Calculated properties

formula, space group, case, method, bulk modulus [GPa], lab value
SrBa₄O₅, I4/mmm, -, SevenNet-0 (machine-learned potential), 66, -
Ga₇P₆As, R3m, -, DFT (LDA), 87, -
Al, Fm-3m, started as R-3m, EAM (force field), 75, bulk modulus 70 GPa (typical value)
Sn4SeSTe2, P2/m, -, DFT-PBEsol, 52, -